Relaxed structures from a DFT study of interstitial Cu at the As core of the 90° Shockley partial in AlAs (F-43m)

They can include metastable forms and reference structures, such as a clean host or a free molecule. Learned potentials proposed many of the starting structures, and made any amorphous part.

The defect in the dipole's cell (Al288As288Cu, charge -1), relaxed in r2SCAN:
577
Lattice="19.6482 -19.728 0.0167 22.0094 19.728 -0.0284 0 0 16.0645" pbc="T T T"
As 10.982 -10.293 0.007
Al 20.295 -9.461 0.004
As 20.339 -6.998 0.007
As 27.243 -6.986 0.007
Al 22.659 -6.165 0.007
Al 29.556 -6.197 0.022
Al 8.617 -6.125 0.01
As 36.344 -3.87 0.029
As 8.526 -3.669 0.013
As 22.783 -3.705 0.011
As 29.647 -3.732 0.034
Al 3.826 -2.859 0.002
Al 18.21 -2.883 0.004
Al 25.1 -2.863 0.01
As 18.568 -0.44 -0.002
As 25.373 -0.405 0.015
As 38.35 -0.448 -0.007
Al 1.116 0.415 0.006
Al 7.937 0.406 0.033
Al 20.882 0.414 -0.008
Al 27.675 0.466 0.011
As 21.179 2.865 0.001
As 28.124 2.892 0.016
Al 16.681 3.746 0.001
Al 23.502 3.713 0.005
As 30.608 6.135 0.026
As 16.752 6.186 0.006
As 23.625 6.172 0
Al 32.965 6.936 -0.017
Al 19.049 6.987 0
Al 25.95 7.002 0.006
As 12.154 9.426 -0.014
As 19.074 9.436 0.001
As 25.995 9.463 -0.005
Al 14.461 10.208 0.02
Al 21.37 10.277 -0.009
Al 28.322 10.292 0.003
As 21.335 12.735 -0.016
As 28.302 12.755 -0.014
Al 16.751 13.432 0.008
Al 23.638 13.569 -0.019
Al 18.922 16.815 -0.014
As 3.453 -0.413 0.066
Al 30.51 3.658 0.072
As 14.446 12.65 0.057
Al 31.976 -3.014 0.206
Al 13.972 0.61 0.254
As 32.504 -0.62 0.688
Al 11.648 0.606 1.362
As 34.805 -0.65 1.802
Al 12.197 -6.07 1.947
As 12.263 -3.584 1.856
As 10.959 2.932 1.921
As 16.965 -16.854 1.998
Al 19.278 -16.02 2.008
As 19.165 -13.562 2.008
As 26.062 -13.52 1.989
Al 14.463 -12.78 2.009
Al 21.478 -12.739 2.01
As 14.47 -10.294 2.006
As 21.451 -10.279 2.01
As 28.338 -10.27 1.998
Al 16.807 -9.461 2.013
Al 30.655 -9.519 2.009
Al 9.828 -9.409 2.021
Al 23.759 -9.446 2.012
As 30.654 -7.086 2.015
As 16.855 -6.991 2.02
As 23.795 -6.989 2.013
As 9.846 -6.914 2.014
Al 19.193 -6.171 2.018
Al 26.107 -6.176 2.011
As 5.043 -3.663 2.018
As 19.325 -3.709 2.027
As 26.205 -3.715 2.009
Al 35.188 -3.069 2.019
Al 21.662 -2.87 2.02
Al 28.513 -2.916 2.017
Al 14.705 -2.827 1.987
As 28.802 -0.453 1.953
As 21.949 -0.416 2.029
Al 4.657 0.428 2.049
Al 17.538 0.396 2.039
Al 24.269 0.443 2.016
Al 39.39 0.427 1.993
As 4.223 2.873 1.994
As 17.757 2.855 2.01
As 24.646 2.889 2.022
Al 34.175 3.559 1.99
Al 20.057 3.692 2.016
Al 27 3.718 2.042
Al 6.485 3.76 1.96
Al 13.226 3.792 1.971
As 20.174 6.15 2.01
As 34.133 6.063 1.986
As 13.289 6.228 2.005
As 27.114 6.18 2.021
Al 8.711 7.017 1.957
Al 15.6 6.976 2.012
Al 22.479 6.997 2.01
Al 29.465 6.98 2.043
As 15.616 9.417 2.024
As 22.523 9.458 2.003
As 29.507 9.462 2.012
Al 17.918 10.222 2.016
Al 24.837 10.297 2.003
As 17.897 12.666 2.023
As 24.818 12.759 1.993
Al 20.176 13.534 1.999
Al 27.137 13.603 1.996
As 20.077 15.989 1.989
Al 22.354 16.844 1.983
As 22.047 19.3 1.995
Al 32.955 -6.326 2.11
Al 7.368 -2.788 2.054
As 15.264 -0.431 2.066
As 31.722 2.793 2.086
As 32.928 -3.9 2.238
As 7.036 -0.339 2.175
Al 31.067 0.41 2.381
As 11.791 -0.393 3.675
Al 11.207 -2.765 3.926
As 38.176 -0.434 3.925
Al 27.706 0.417 3.937
Al 35.8 0.394 3.854
As 20.438 -16.851 4.017
Al 22.74 -16.022 4.023
As 15.671 -13.574 4.013
As 22.626 -13.565 4.019
Al 17.999 -12.747 4.016
Al 24.925 -12.738 4.014
As 10.989 -10.282 4.023
As 17.979 -10.284 4.017
As 24.886 -10.286 4.017
Al 20.302 -9.459 4.019
Al 27.191 -9.488 4.011
Al 13.315 -9.411 4.007
As 20.349 -6.998 4.02
As 27.193 -7.047 4.02
As 13.34 -6.919 3.99
Al 29.511 -6.33 4.022
Al 22.666 -6.163 4.02
Al 15.7 -6.132 4.027
Al 8.692 -6.008 4.026
As 29.502 -3.91 4.007
As 36.324 -3.801 4.04
As 15.802 -3.666 4.04
As 22.795 -3.704 4.021
As 8.723 -3.492 4.033
Al 3.813 -2.867 4.02
Al 18.184 -2.864 4.034
Al 25.113 -2.872 4.017
As 3.474 -0.415 4.018
As 25.394 -0.415 4.006
Al 1.159 0.427 4.005
Al 14.085 0.385 4.04
As 28.193 2.85 4.037
As 35.448 2.84 3.978
As 14.312 2.858 3.966
As 21.186 2.868 4.027
As 7.557 3.018 3.996
Al 16.612 3.673 4.008
Al 23.506 3.72 4.027
Al 37.787 3.69 3.973
Al 9.858 3.788 3.95
As 16.718 6.13 4.017
As 9.852 6.234 3.961
As 23.634 6.183 4.018
Al 12.151 7.016 4.009
Al 19.022 6.952 4.016
Al 25.96 7.022 4.022
Al 32.983 6.953 4.001
As 19.064 9.404 4.017
As 12.15 9.453 4.018
As 26.018 9.49 4.01
Al 14.471 10.192 4.041
Al 21.359 10.261 4.011
Al 28.35 10.336 4.01
As 21.334 12.718 4.004
As 28.365 12.819 3.998
Al 16.743 13.475 4.025
Al 23.634 13.559 4
As 23.525 16.015 3.991
Al 18.914 16.839 3.979
As 18.549 -0.42 4.101
Al 20.879 0.416 4.066
Al 30.61 3.625 4.108
As 30.636 6.113 4.059
As 14.467 12.623 4.078
Al 31.727 -3.049 4.22
Al 8.053 0.621 4.267
As 31.204 -0.622 4.723
Al 10.37 0.606 5.381
As 28.918 -0.602 5.807
As 34.861 -0.491 5.878
Al 39.337 0.416 5.935
As 10.972 2.941 5.938
As 16.955 -16.859 6.014
Al 19.275 -16.027 6.025
As 19.162 -13.567 6.028
As 26.059 -13.518 6.038
Al 14.509 -12.73 6.022
Al 21.476 -12.744 6.029
As 14.492 -10.258 6.013
As 21.446 -10.284 6.029
As 28.34 -10.269 6.021
Al 23.754 -9.454 6.024
Al 30.651 -9.495 6.045
Al 9.83 -9.404 6.03
Al 16.828 -9.446 6.025
As 16.875 -6.984 6.022
As 23.785 -6.999 6.03
As 9.846 -6.912 6.031
Al 19.212 -6.166 6.029
Al 26.097 -6.203 6.031
Al 12.194 -6.067 6.019
As 5.024 -3.693 6.019
As 19.35 -3.709 6.028
As 26.177 -3.749 6.032
As 12.253 -3.579 6.021
Al 28.491 -3.023 6.011
Al 35.153 -2.958 6.01
Al 21.69 -2.869 6.035
Al 7.336 -2.806 6.026
As 22.039 -0.421 6.046
Al 24.361 0.439 6.035
As 4.213 2.88 6.023
As 17.727 2.854 6.026
As 24.665 2.891 6.029
Al 13.259 3.727 5.983
Al 20.04 3.684 6.026
Al 27.018 3.711 6.021
Al 34.275 3.685 6.021
Al 6.484 3.761 6.03
As 20.165 6.143 6.025
As 13.283 6.179 6.005
As 27.122 6.177 6.024
As 34.193 6.154 6.008
Al 8.713 7.013 5.982
Al 15.592 6.954 6.027
Al 22.471 6.991 6.022
Al 29.464 6.999 6.037
As 15.618 9.395 6.041
As 22.52 9.45 6.018
As 29.506 9.477 6.018
Al 17.917 10.216 6.021
Al 24.833 10.287 6.015
As 17.901 12.663 6.015
As 24.811 12.746 6.007
Al 20.177 13.543 6.007
Al 27.127 13.583 6
As 20.072 16.004 5.987
Al 22.353 16.856 5.993
As 22.039 19.315 5.974
As 30.649 -7.056 6.055
Al 32.958 -6.306 6.088
As 32.93 -3.867 6.149
Al 14.664 -2.802 6.067
As 6.766 -0.407 6.102
Al 4.497 0.421 6.063
Al 17.356 0.409 6.09
As 31.939 2.829 6.121
As 14.975 -0.355 6.194
Al 32.635 0.442 6.388
As 10.229 -0.405 7.679
Al 35.99 0.382 7.849
Al 10.845 -2.786 7.936
As 20.427 -16.853 8.039
Al 22.727 -16.02 8.044
As 15.675 -13.566 8.034
As 22.629 -13.557 8.04
Al 18.001 -12.74 8.039
Al 24.919 -12.693 8.033
As 10.99 -10.268 8.043
As 17.98 -10.275 8.038
As 24.9 -10.243 8.035
Al 20.305 -9.452 8.039
Al 13.327 -9.433 8.027
Al 27.212 -9.443 8.029
As 13.373 -6.959 8.006
As 20.353 -6.989 8.043
As 27.241 -6.988 8.042
Al 15.724 -6.155 8.033
Al 22.675 -6.157 8.043
Al 8.619 -6.123 8.043
As 36.317 -3.824 7.986
As 8.528 -3.667 8.048
As 15.858 -3.698 8.031
As 22.816 -3.694 8.045
Al 3.832 -2.857 8.037
Al 18.219 -2.878 8.04
Al 25.144 -2.857 8.045
As 18.578 -0.435 8.034
As 25.583 -0.41 7.981
As 38.296 -0.445 7.962
Al 1.126 0.42 8.042
Al 20.897 0.415 8.029
Al 27.977 0.426 7.974
As 35.466 2.818 8.019
As 7.622 2.883 8.011
As 21.181 2.867 8.032
As 28.233 2.874 8.001
As 14.392 3.011 8.018
Al 16.676 3.749 8.036
Al 23.504 3.715 8.028
Al 37.791 3.696 8.008
Al 9.876 3.772 7.954
As 30.64 6.141 8.034
As 9.848 6.217 7.987
As 16.749 6.188 8.04
As 23.625 6.174 8.029
Al 12.154 6.99 8.015
Al 19.046 6.987 8.032
Al 25.95 7.001 8.026
Al 32.987 6.97 8.019
As 12.151 9.432 8.029
As 19.076 9.433 8.03
As 25.997 9.464 8.024
Al 14.466 10.194 8.046
Al 21.37 10.278 8.025
Al 28.321 10.301 8.022
As 21.34 12.735 8.016
As 28.303 12.761 8.015
Al 16.742 13.459 8.01
Al 23.642 13.571 8.014
As 23.536 16.027 8.002
Al 18.913 16.819 7.992
Al 29.553 -6.198 8.061
As 29.621 -3.73 8.06
As 3.46 -0.411 8.101
Al 7.939 0.407 8.07
Al 30.626 3.66 8.072
As 14.454 12.632 8.071
Al 31.951 -3.021 8.212
Al 13.967 0.612 8.291
As 32.525 -0.611 8.64
Al 11.646 0.607 9.398
As 34.824 -0.659 9.717
As 12.264 -3.581 9.89
As 16.961 -16.858 10.041
Al 19.275 -16.021 10.049
As 19.166 -13.562 10.047
As 26.062 -13.516 10.025
Al 14.471 -12.774 10.044
Al 21.479 -12.735 10.047
As 14.476 -10.288 10.041
As 21.456 -10.275 10.046
As 28.336 -10.262 10.036
Al 16.813 -9.457 10.048
Al 23.765 -9.438 10.048
As 23.81 -6.979 10.05
As 9.848 -6.908 10.05
Al 12.198 -6.066 9.983
Al 35.185 -3.09 10.006
Al 21.687 -2.864 10.049
Al 14.706 -2.825 10.02
As 22.027 -0.413 10.032
Al 24.38 0.428 9.989
Al 39.351 0.419 9.988
As 4.224 2.875 10.03
As 10.958 2.933 9.955
As 17.758 2.859 10.042
As 24.669 2.882 10.022
Al 34.176 3.573 10.029
Al 20.058 3.696 10.044
Al 27.025 3.7 10.015
Al 6.485 3.763 9.995
Al 13.225 3.793 10.005
As 34.144 6.075 10.02
As 13.289 6.229 10.039
As 20.174 6.153 10.041
As 27.124 6.169 10.025
Al 8.71 7.024 9.994
Al 15.599 6.978 10.047
Al 22.48 6.998 10.039
Al 29.46 7.007 10.031
As 22.524 9.459 10.035
As 29.505 9.482 10.027
Al 17.916 10.225 10.035
Al 24.838 10.296 10.032
As 17.892 12.67 10.021
As 24.818 12.759 10.026
Al 20.172 13.538 10.022
Al 27.137 13.602 10.028
As 20.066 15.994 10.002
Al 22.345 16.847 10.005
As 22.02 19.301 10.005
Al 30.648 -9.5 10.051
Al 9.831 -9.402 10.057
As 30.645 -7.062 10.066
As 16.863 -6.986 10.054
Al 32.962 -6.349 10.116
Al 19.203 -6.166 10.051
Al 26.122 -6.158 10.051
As 5.043 -3.663 10.054
As 19.344 -3.703 10.058
As 26.243 -3.695 10.055
Al 28.558 -2.883 10.076
Al 7.368 -2.788 10.089
As 15.265 -0.429 10.098
As 28.916 -0.425 10.053
Al 4.656 0.429 10.086
Al 17.538 0.399 10.069
As 31.73 2.857 10.127
As 15.615 9.419 10.059
As 32.942 -3.938 10.206
As 7.035 -0.339 10.21
Al 31.205 0.459 10.387
As 11.791 -0.392 11.709
As 38.156 -0.441 11.92
Al 35.725 0.316 11.888
As 15.65 -13.607 12.049
Al 24.93 -12.724 12.048
Al 13.313 -9.416 12.043
Al 27.206 -9.449 12.048
As 13.341 -6.923 12.023
As 36.334 -3.845 12.023
Al 11.206 -2.764 11.959
As 3.455 -0.417 12.046
As 25.418 -0.405 12.032
Al 1.132 0.421 12.028
Al 27.729 0.448 12.013
As 35.398 2.768 12.017
As 14.315 2.859 11.998
As 21.195 2.867 12.046
As 7.558 3.018 12.029
Al 37.745 3.649 12.017
Al 16.614 3.677 12.041
Al 23.519 3.711 12.037
Al 9.858 3.79 11.984
As 9.853 6.236 11.994
As 23.64 6.175 12.04
Al 32.978 6.944 12.037
Al 12.151 7.019 12.041
Al 19.022 6.959 12.047
Al 25.966 7.013 12.036
As 19.059 9.413 12.044
As 12.15 9.456 12.05
As 26.02 9.483 12.035
Al 21.357 10.264 12.042
Al 28.349 10.333 12.039
As 21.325 12.723 12.034
As 28.364 12.817 12.031
Al 16.747 13.449 12.033
Al 23.627 13.56 12.03
As 23.512 16.016 12.019
Al 18.906 16.838 11.997
As 20.438 -16.852 12.052
Al 22.739 -16.018 12.057
As 22.631 -13.559 12.053
Al 17.981 -12.763 12.053
As 10.99 -10.288 12.059
As 17.973 -10.296 12.051
As 24.902 -10.266 12.052
Al 20.298 -9.464 12.053
As 20.352 -7.001 12.054
As 27.23 -6.997 12.061
Al 22.671 -6.159 12.055
Al 29.541 -6.221 12.075
Al 15.7 -6.135 12.059
Al 8.69 -6.008 12.06
As 29.601 -3.77 12.084
As 15.805 -3.667 12.07
As 22.811 -3.7 12.056
As 8.722 -3.492 12.067
Al 3.803 -2.868 12.051
Al 18.188 -2.864 12.059
Al 25.134 -2.862 12.06
As 18.567 -0.421 12.115
Al 14.086 0.385 12.072
Al 20.904 0.413 12.062
As 28.151 2.889 12.052
Al 30.52 3.741 12.088
As 16.718 6.135 12.052
As 30.606 6.195 12.06
Al 14.468 10.2 12.075
As 14.46 12.63 12.108
Al 31.885 -2.962 12.195
As 32.342 -0.558 12.26
Al 8.051 0.62 12.302
Al 10.369 0.607 13.415
Al 30.904 0.502 13.912
As 16.938 -16.88 14.048
As 14.467 -10.307 14.044
As 5.018 -3.696 14.049
As 35.226 -0.658 14.017
Al 24.319 0.441 14.048
Al 39.298 0.389 13.966
As 10.974 2.941 13.969
Al 34.151 3.512 14.044
Al 13.261 3.725 14.014
As 34.127 6.032 14.041
As 13.286 6.178 14.034
Al 8.714 7.02 14.013
Al 22.478 6.986 14.049
As 22.519 9.447 14.047
Al 24.834 10.282 14.044
As 17.892 12.664 14.049
As 24.807 12.742 14.036
Al 20.167 13.545 14.04
Al 27.124 13.578 14.034
As 20.054 16.006 14.02
Al 22.338 16.855 14.024
As 22.017 19.312 14.003
Al 19.259 -16.039 14.056
As 19.156 -13.576 14.06
As 26.062 -13.514 14.07
Al 14.452 -12.796 14.053
Al 21.472 -12.745 14.061
As 21.449 -10.283 14.062
As 28.344 -10.26 14.052
Al 16.805 -9.473 14.056
Al 30.653 -9.482 14.072
Al 9.828 -9.409 14.064
Al 23.758 -9.443 14.057
As 16.862 -7.005 14.052
As 23.799 -6.984 14.065
As 30.66 -7.041 14.083
As 9.845 -6.915 14.064
Al 32.966 -6.278 14.128
Al 19.199 -6.178 14.058
Al 26.111 -6.164 14.068
Al 12.193 -6.07 14.05
As 19.338 -3.718 14.056
As 26.221 -3.704 14.079
As 12.253 -3.581 14.052
Al 35.265 -3.063 14.068
Al 21.676 -2.875 14.058
Al 28.539 -2.913 14.088
Al 7.331 -2.806 14.058
Al 14.665 -2.803 14.096
As 6.758 -0.408 14.131
As 22.01 -0.426 14.062
As 28.702 -0.443 14.079
Al 4.486 0.418 14.09
Al 17.367 0.407 14.108
As 4.214 2.88 14.054
As 17.734 2.854 14.054
As 24.645 2.89 14.057
As 31.661 2.85 14.103
Al 20.049 3.682 14.051
Al 26.985 3.73 14.058
Al 6.485 3.763 14.062
As 20.169 6.143 14.054
As 27.11 6.19 14.056
Al 15.592 6.961 14.061
Al 29.45 7.009 14.078
As 15.614 9.405 14.078
As 29.501 9.483 14.056
Al 17.916 10.219 14.054
As 32.975 -3.843 14.19
As 14.983 -0.356 14.22
Cu 33.007 -0.309 14.548
As 10.227 -0.407 15.71
As 13.366 -6.973 16.035
Al 10.844 -2.787 15.965
Al 36.033 0.349 16.013
As 35.429 2.771 16.047
As 7.623 2.882 16.041
As 14.396 3.01 16.049
Al 37.756 3.675 16.031
Al 9.877 3.771 15.984
As 9.849 6.216 16.015
Al 12.156 6.986 16.042
As 23.529 16.026 16.032
As 20.426 -16.857 16.066
Al 22.725 -16.023 16.072
As 15.656 -13.587 16.063
As 22.628 -13.56 16.069
Al 17.986 -12.753 16.066
Al 24.918 -12.694 16.063
As 17.969 -10.287 16.068
As 24.901 -10.243 16.066
Al 13.316 -9.451 16.054
Al 27.212 -9.441 16.06
Al 15.716 -6.164 16.062
As 15.851 -3.706 16.06
